{"formula": "LiYbMn2P2", "sg": "P-3m1", "xc": "PBEsol", "remark": "not the ground state; doubtful", "elastic constant C33 [GPa]": 202.3, "elastic constant C44 [GPa]": 90.89, "Poisson's ratio (Hill average)": 0.229, "longitudinal speed of sound in a polycrystal [km/s]": 5.701, "transverse speed of sound in a polycrystal [km/s]": 3.378, "elastic Debye temperature [K]": 469.6}
{"formula": "NiPd6Co2", "sg": "Fmmm", "case": "(001) in-plane biaxial strain of +1.5%", "xc": "MACE-MPA-0 (machine-learned potential)", "volume [Å³ per atom]": 14.2}
{"formula": "Ag3Cu7", "sg": "C2/m", "xc": "PET-MAD-S 1.6 (machine-learned potential)", "volume [Å³ per atom]": 13.3}
{"formula": "InCdCu2Ag2Sc2", "sg": "P-4m2", "xc": "HSE06", "volume [Å³ per atom]": 17.9}
{"formula": "PtCo5MoTa", "sg": "C2", "xc": "r²SCAN", "remark": "doubtful", "formation energy [eV per atom]": -0.10}
{"formula": "GaIn2Te2S", "sg": "P4mm", "xc": "LAK", "remark": "doubtful: it includes the strain energy of another functional's geometry", "formation energy [eV per atom]": -0.17}
{"formula": "ZnCaO2", "sg": "Pmmn", "case": "(001) in-plane biaxial strain of +1.2%", "xc": "PBEsol", "remark": "doubtful", "hole mass (harmonic mean over directions) [m_e]": 0.848}
{"formula": "C9H5F3MoO3", "sg": "P1", "case": "at 8 GPa", "xc": "HSE06+D3(BJ)", "lowest optical phonon at the zone centre (negative if imaginary) [cm⁻¹]": 61.46}